DFT results

GaCo$_{15}$B$_{16}$ [Cm]
functional: r2SCAN
total magnetic moment per atom: 0.0 Bohr magnetons per atom

MgAg6Zn6 [Immm], (001) surface
functional: RPBE
RPBE molecular adsorption energy of O$_2$: -1.12 eV